[DFT-r2SCAN] Mg2V4O9 [C2/c]: shear modulus G = 96 GPa, elastic modulus (E) = 248 GPa
[DFT-r2SCAN] IrSi64 [R-3m]: shear modulus G = 60 GPa, elastic modulus (E) = 149 GPa
[DFT-r2SCAN] KGaPo2 [I4/mcm]: shear modulus G = 11 GPa, elastic modulus (E) = 29 GPa
[DFT-r2SCAN] Zn12ScHfTi4O7N11 [Pc]: shear modulus G = 50 GPa, elastic modulus (E) = 134 GPa
[DFT-r2SCAN] NiAgAl2 [Fm-3m]: shear modulus G = 46 GPa, elastic modulus (E) = 125 GPa
[DFT-r2SCAN] Ag3Au2Zn2 [R-3m]: shear modulus G = 25 GPa, elastic modulus (E) = 71 GPa
[DFT-r2SCAN] NaHf2B5 [R-3m]: shear modulus G = 61 GPa, elastic modulus (E) = 155 GPa
[r²SCAN+rVV10] LiYMgSe3 [C2/m]: shear modulus G = 35 GPa, elastic modulus (E) = 86 GPa
[r²SCAN+rVV10] ordered Ba0.5Sr0.5Bi3 [Fm-3m]: shear modulus G = 16 GPa, elastic modulus (E) = 44 GPa
[DFT-r2SCAN] Mo3Au2N2 [P6_3/mmc]: shear modulus G = 78 GPa, elastic modulus (E) = 212 GPa
[r²SCAN+rVV10] CsRbNa2ZrO4 [Ima2]: shear modulus G = 11 GPa, elastic modulus (E) = 31 GPa
[r²SCAN+rVV10] Rb2Ge2S5 [C2/c]: shear modulus G = 8 GPa, elastic modulus (E) = 20 GPa
[r²SCAN+U+rVV10] TiSiP2TeO12 [P-1]: shear modulus G = 48 GPa, elastic modulus (E) = 114 GPa
[DFT-r2SCAN] ReIr [P-6m2]: shear modulus G = 222 GPa, elastic modulus (E) = 562 GPa
[r²SCAN+rVV10] Mg3Sc6Hf2Te16 [C2/m]: shear modulus G = 25 GPa, elastic modulus (E) = 62 GPa
[DFT-r2SCAN] Mg6Zn5Ga2Sb2O18F2 [I-4]: shear modulus G = 70 GPa, elastic modulus (E) = 182 GPa